r2SCAN+U gives F₆FeMgMn in P4̄2₁m, #113 a highest magnetic moment on any atom of 4.21 μ_B, a μ_0M of 0.00 T and a lowest energy among non-FM spin configurations, referenced to FM of -14 meV per magnetic atom.
r2SCAN+rVV10 predicts that GeHgSe₄Zn in I4̄, #82 has a V/N of 25.1 Å³/atom.